| Crystal | Symmetry | Case | Method | Remark | Result |
|---|---|---|---|---|---|
| K4IrO4 | I4/m, #87 | neutral V_{O} defect, 36-atom supercell | DFT (LDA) | - | net spin moment of the cell 8 μB; largest spin moment on one atom 1.409 μB |
| Sc4AlInN6 | C2/m, #12 | neutral F_{i} defect, 48-atom supercell | DFT (LDA) | - | net spin moment of the cell 1 μB; largest spin moment on one atom 0.595 μB |
| CoZnO3 | R-3 | Ni substituting for Zn, 1 in 8 | DFT (PBE) | doubtful | net spin moment of the cell 6 μB; largest spin moment on one atom 0.706 μB |
| CdZnTe2 | P-4m2, #115 | In_{Zn} defect, doped with 12.5% indium and biaxially strained by -2% in the (001) plane | PBE+D3 | - | net spin moment of the cell 0.902 μB; largest spin moment on one atom 0.129 μB |
| Cd2Zn2S3Se | P3m1 | neutral Cd vacancy (site 2 of 2), 32-atom cell | DFT (LDA) | doubtful: the moment doesn't fit the electron count, so bands are partly filled on this k-mesh | net spin moment of the cell 0.768 μB; largest spin moment on one atom 0.128 μB |
| BaEuSi4 | P-3m1, #164 | neutral V_{Ba} defect, 24-atom supercell | DFT (PBE) | doubtful | net spin moment of the cell 27.72 μB |
| CdO | Fm-3m, #225 | Cr_{Cd} defect, 25% Cr doping | hybrid DFT (HSE06) | doubtful: differences from other cells or methods may come from unequal k-meshes, smearings or other settings | net spin moment of the cell 3.926 μB |
| calcite-type CrBO3 | - | P_{O} defect, substitution level 1/24 | DFT (PBEsol) | - | net spin moment of the cell 23 μB; largest spin moment on one atom 2.387 μB |
| Bi2Sb2S3Te3 | - | neutral V_{Te} defect (site 2 of 3) in a sheet, 20-atom supercell | DFT (r2SCAN) | doubtful | net spin moment of the cell 0.222 μB; largest spin moment on one atom 0.072 μB |
| Hf2SnSe6 | P-3m1 | P substituting for Se (site 1 of 3), 1 in 24 | r2SCAN+D3(BJ) | doubtful | net spin moment of the cell 0.333 μB; largest spin moment on one atom 0.048 μB |
| Ge3Si3N8 | P-6, #174 | neutral V_{N} defect (next to 2 Ge and 1 Si), 28-atom supercell | RPBE | doubtful | net spin moment of the cell 0.167 μB; largest spin moment on one atom 0.049 μB |
| MgCdTe2 | P3m1 | As substituting for Te (next to 3 Cd and 1 Mg), 1 in 18 | DFT (LDA) | doubtful | net spin moment of the cell 0.395 μB; largest spin moment on one atom 0.048 μB |
| thenardite (Na2SO4) | - | substitutional vanadium on the S site, 25% V doping | PBEsol+U | - | net spin moment of the cell 1 μB; largest spin moment on one atom 0.178 μB |
| zinc-blende GaSb | F-43m | Cd substituting for Ga, 25% Cd | DFT (PBE) | doubtful | net spin moment of the cell 0.345 μB; largest spin moment on one atom 0.031 μB |
| LiOH | P4/nmm | Mn substituting for Li, 1 in 16 | r2SCAN+rVV10 | - | net spin moment of the cell 4 μB; largest spin moment on one atom 3.983 μB |
| YLuTa2O8 | P2, #3 | neutral Lu_{i} defect, 24-atom supercell | DFT (PBE) | - | net spin moment of the cell 1 μB; largest spin moment on one atom 0.270 μB |
| SiC | P3m1, #156 | N_{C} defect (site 3 of 5), substitution level 1/20 | DFT (PBEsol) | doubtful | net spin moment of the cell 0.124 μB; largest spin moment on one atom 0.005 μB |
| monoclinic ZrO2 | P21/c | neutral Zr vacancy, 24-atom cell | revTPSS | - | net spin moment of the cell 4 μB; largest spin moment on one atom 0.730 μB |
| Li3PS2Se2 | P-421m, #113 | neutral Li_{Se} defect, 32-atom supercell | PBE+D3 | doubtful | net spin moment of the cell 0.000 μB; largest spin moment on one atom 0.000 μB |
| MgV2O6 | C2/m | neutral O vacancy (2-fold site), 27-atom cell | DFT (LDA) | - | net spin moment of the cell 2 μB; largest spin moment on one atom 1.791 μB |
| HfZrO4 | P21/m, #11 | F_{O} defect (site 3 of 4), 6.25% F doping | DFT (PBEsol) | - | net spin moment of the cell 0.964 μB; largest spin moment on one atom 0.144 μB |
| Sr2H3I | P-3m1, #164 | S_{I} defect, substitution level 1/4 | PBE+D3 | doubtful: the moment doesn't fit the electron count, so bands are partly filled on this k-mesh | net spin moment of the cell 0.547 μB; largest spin moment on one atom 0.096 μB |
| W3MoS8 | P-6m2 | In substituting for W (site 2 of 2), 1 in 12 | r2SCAN+D3(BJ) | doubtful | net spin moment of the cell 0.004 μB; largest spin moment on one atom 0.001 μB |
| SrZrN2 | R-3m, #166 | neutral V_{Sr} defect, 28-atom supercell | DFT (LDA) | doubtful: the moment doesn't fit the electron count, so bands are partly filled on this k-mesh | net spin moment of the cell 1.294 μB; largest spin moment on one atom 0.103 μB |
| scheelite LaNbO4 | - | neutral Nb_{i} defect, 24-atom supercell | MS2 | - | net spin moment of the cell 1 μB; largest spin moment on one atom 0.370 μB |
| BaSr2Ti3O9 | P4/mmm, #123 | neutral V_{Sr} defect, 30-atom supercell | DFT (PBEsol) | doubtful: the moment doesn't fit the electron count, so bands are partly filled on this k-mesh | net spin moment of the cell 1.077 μB; largest spin moment on one atom 0.095 μB |
| InN | - | C_{N} defect, 5.56% C doping | DFT (r2SCAN) | doubtful: the moment doesn't fit the electron count, so bands are partly filled on this k-mesh | net spin moment of the cell 0.851 μB; largest spin moment on one atom 0.179 μB |
| CsCl-type KCl | - | S_{Cl} defect, substitution level 1/16 | DFT (r2SCAN) | - | net spin moment of the cell 0.994 μB; largest spin moment on one atom 0.495 μB |
| ilmenite-type ZnGeO3 | R-3, #148 | neutral F_{i} defect, 40-atom supercell | DFT (PBEsol) | - | net spin moment of the cell 1 μB; largest spin moment on one atom 0.242 μB |
| HfC | P63mc | neutral Hf vacancy (site 1 of 2), 32-atom cell | DFT (PBE) | doubtful: the moment doesn't fit the electron count, so bands are partly filled on this k-mesh | net spin moment of the cell 1.193 μB; largest spin moment on one atom 0.091 μB |
| Mg6S2Se3Te | P3m1, #156 | Cl_{S} defect (site 1 of 2), substitution level 1/6 | hybrid DFT (HSE06) | doubtful | net spin moment of the cell 0.500 μB; largest spin moment on one atom 0.010 μB |
| GeSiO4 | Pc, #7 | Ga_{Si} defect, substitution level 1/4 | DFT (PBE) | doubtful: the run may have ended in a false, metastable or unconverged electronic or spin state | net spin moment of the cell 0.414 μB; largest spin moment on one atom 0.122 μB |